| formula | case | functional | remark | result |
|---|---|---|---|---|
| SiCl2/NiSi(010) adsorption system, bare substrate, Pnma axes with b < a and b < c | coverage 0.89 per nm², intact | r2SCAN+rVV10 | not checked against measurements; the thin slab distorts; the surface is metastable, as it has a lower form; at best metastable, as a reacted form is lower in r2SCAN+rVV10 | E_ads (negative for stable adsorption) -3.25 eV |
| NH2 adsorbed on amorphous SiO2 with 4.1 OH per nm² | coverage 0.69 per nm², intact | rev-vdW-DF2//r2SCAN+rVV10 | the same calculation in r2SCAN+rVV10 missed its lab check; one small patch, and a learned potential made the glass; the surface is metastable, as it has a lower form | E_ads (negative for stable adsorption) -0.72 eV |
| Ni(PF3)4 adsorbate on a hydroxylated α-Al2O3(0001) surface with a bridging OH coverage of 15.3 per nm² | coverage 0.73 per nm², intact | HSE06-D3//r2SCAN+rVV10 | not checked against measurements | E_ads (negative for stable adsorption) -0.84 eV |
| N2H4 on Ru(0001) in the presence of preadsorbed EtCp (1.9 ligands/nm²) | 1.59 nm² cell | RPBE//rev-vdW-DF2 | the same calculation in rev-vdW-DF2 missed its lab check on clean surfaces | adsorption energy (negative values indicate binding) 0.15 eV |
| MoOCl4 adsorbed on Mo(110) | - | RPBE//rev-vdW-DF2 | the same calculation in rev-vdW-DF2 missed its lab check; some starts fell apart, so it may be short-lived | adsorption energy (negative values indicate binding) -3.88 eV; reaction energy to form it from solid molybdenum and gaseous HCl, H2O and H2 -4.56 eV |
| MoO2Cl2/t-MoSi2(112) (Si-terminated) | - | optB88-vdW//rev-vdW-DF2 | the same calculation in rev-vdW-DF2 missed its lab check; some starts fell apart, so it may be short-lived | adsorption energy (negative values indicate binding) -3.02 eV; reaction energy to form it from solid molybdenum and gaseous HCl, H2O and H2 -3.86 eV |
| ClF3 on clean monoclinic ZrO2(-111) | coverage 0.75 per nm², intact | rev-vdW-DF2//r2SCAN+rVV10 | not checked against measurements; at best metastable, as a reacted form is lower in r2SCAN+rVV10 | E_ads (negative for stable adsorption) -1.74 eV |
| SiMe2(NMe2)2 adsorbed on fluorinated monoclinic HfO2(-111), with 18.3 F per nm² | coverage 0.76 per nm², intact | ωB97M-V//r2SCAN+rVV10 | not checked against measurements; the surface is metastable, as it has a lower form; a bond of the surface opens | E_ads (negative for stable adsorption) -1.87 eV |
| SiHCl3 adsorbed on Si/Ti-terminated Ti5Si3(0001) | - | rev-vdW-DF2 | this method missed its lab check; the program warned about an electronic state | adsorption energy (negative values indicate binding) -2.62 eV; ΔEf (vs. HCl(g), SiH4(g), H2(g)) -5.04 eV |
| Ti(NEtMe)4 adsorbed on bare Cu(111) | coverage 0.67 per nm², intact | vdW-DF2 | the same calculation in r2SCAN+rVV10 missed its lab check | E_ads (negative for stable adsorption) -0.86 eV |
| HfCl4 on GaN(0001) with 0.75 F per top Ga atom | coverage 0.95 per nm², intact | rev-vdW-DF2//r2SCAN+rVV10 | not checked against measurements; the slab has an unscreened polarization field; a bond of the surface opens | E_ads (negative for stable adsorption) -2.46 eV |
| SOCl2 adsorbed on the (0001) face of β-Si3N4 carrying 6.0 × 10¹⁴ cm⁻² NH2 and 6.0 × 10¹⁴ cm⁻² NH | coverage 0.67 per nm², intact | rev-vdW-DF2//r2SCAN+rVV10 | not checked against measurements | E_ads (negative for stable adsorption) -0.73 eV |
| Ir(CH2CHCH2)(CO)3 adsorbed on Si-terminated IrSi(011) (axes b < a < c) | - | optB88-vdW//rev-vdW-DF2 | the same calculation in rev-vdW-DF2 missed its lab check | adsorption energy (negative values indicate binding) -2.82 eV; reaction energy to form it from solid iridium and gaseous CH4, H2O and H2 6.57 eV |
| AlMe3 adsorbed on bare monoclinic WO3(001) | coverage 0.92 per nm², intact | RPBE-D3//r2SCAN+rVV10 | not checked against measurements; the gap nearly closes, so it's sensitive to the cell and method; counts from the monomer, though the vapour can be largely dimers; at best metastable, as a reacted form is lower in r2SCAN+rVV10 | E_ads (negative for stable adsorption) -0.87 eV |
| atomic F adsorbed on bare C54-TiSi2(001) | coverage 0.64 per nm² | rev-vdW-DF2 | not checked against measurements; the thin slab distorts; the surface is metastable, as it has a lower form | E_ads (negative for stable adsorption) -5.82 eV; adsorption energy relative to ½ F2 -4.64 eV |
| MeSH adsorbed on hydroxylated anatase TiO2(001), with 4.7 terminal OH per nm² | coverage 0.78 per nm², intact | HSE06-D3//r2SCAN+rVV10 | not checked against measurements; the real surface's reconstruction is left out | E_ads (negative for stable adsorption) -0.68 eV |
| CO/Ge(100) adsorption system, bare p(2×2) substrate with buckled dimers | coverage 0.78 per nm², intact | RPA+rSE@PBEsol//r2SCAN+rVV10 | this method missed its lab check; probably bound too strongly, as single excitations are large | E_ads (negative for stable adsorption) -0.46 eV |
| acetone adsorbed on bare Cu2O(111) | coverage 0.81 per nm², intact | RPBE-D3//r2SCAN+rVV10 | - | E_ads (negative for stable adsorption) -1.12 eV |
| adsorbed H2O on bare Ni(100) | coverage 1.04 per nm², intact | r2SCAN+rVV10 | this method missed its lab check | E_ads (negative for stable adsorption) -0.78 eV |
| COS adsorbed on bare Si(100), with buckled dimers (p(2×2)) | coverage 0.85 per nm², intact | HSE06-D3//r2SCAN+rVV10 | the same calculation in r2SCAN+rVV10 missed its lab check; partly dissociated, with a bond stretched by over 18% | E_ads (negative for stable adsorption) -1.95 eV |
| atomic Cl adsorbed on bare GaAs(110) | coverage 0.74 per nm² | HSE06-D3//r2SCAN+rVV10 | the same calculation in r2SCAN+rVV10 missed its lab check | E_ads (negative for stable adsorption) -2.66 eV; adsorption energy relative to ½ Cl2 -1.34 eV |
| HNEtMe adsorbed on Si0.5Ge0.5(100)-(2×1), with one H on each dimer atom | coverage 0.82 per nm², intact | rev-vdW-DF2//r2SCAN+rVV10 | not checked against measurements; one random arrangement of the alloy | E_ads (negative for stable adsorption) -0.34 eV |
| CO2 adsorbate on the Si termination of CoSi2(111) with an existing CO adlayer (3.6 CO nm⁻²) | 1.12 nm² cell | r2SCAN+rVV10//rev-vdW-DF2 | the same calculation in rev-vdW-DF2 missed its lab check on clean surfaces | adsorption energy (negative values indicate binding) -1.17 eV; adsorption energy difference from the bare surface (positive if weaker) -0.26 eV |
| AlEt3 adsorbed on bare rutile SnO2(110) | coverage 0.78 per nm², intact | r2SCAN+rVV10 | not checked against measurements; the gap nearly closes, so it's sensitive to the cell and method; depends on the slab's thickness; counts from the monomer, though the vapour can be largely dimers; at best metastable, as a reacted form is lower in r2SCAN+rVV10 | E_ads (negative for stable adsorption) -2.46 eV |
| atomic N adsorbed on TiN(111), with a full layer of O in the places of the next N, and H on one O in three | coverage 1.08 per nm² | rev-vdW-DF2 | not checked against measurements; an idealized termination; a bond of the surface opens | E_ads (negative for stable adsorption) -5.31 eV; adsorption energy relative to ½ N2 -0.15 eV |
| ZnCl2* on bixbyite In2O3(111) fluorinated to 10.1 F per nm² | coverage 0.56 per nm², intact | HSE06-D3//r2SCAN+rVV10 | not checked against measurements; one of several forms of this termination | E_ads (negative for stable adsorption) -2.03 eV |
| MeOH adsorbed on a free monolayer of WSe2 | coverage 0.66 per nm², intact | ωB97M-V//r2SCAN+rVV10 | not checked against measurements | E_ads (negative for stable adsorption) -0.26 eV |